B20 rhenium monosilicide(111) surface; DFT (r2SCAN); surface energy per unit area 2.44 J/m²
Ni7Pd(100) surface (Fm-3m); DFT (r2SCAN); surface energy per unit area 2.33 J/m²